Simulation summary

According to GGA-PBE, PbMg2AsBr3 [No. 123] has a computed band gap of 0.0 eV.